GGA-PBEsol predicts that strontium nitride chloride (space group R-3m, #166) has a static dielectric constant of 15.3.
GGA-PBEsol predicts that rhombohedral barium titanate (space group R3m, #160) (remark: doubtful) has a static dielectric constant of 59.7. Experiment gives it a static permittivity of 500 (trigonal, 173 to 203 K, approximate, below 1e8 Hz).
PW91 predicts that aluminum nitride has a static dielectric constant of 8.7. Experimentally, it has a static permittivity of 8.5 (2H).
DFT-LDA gives scandium aluminate (space group R32, #155) a static dielectric constant of 15.3.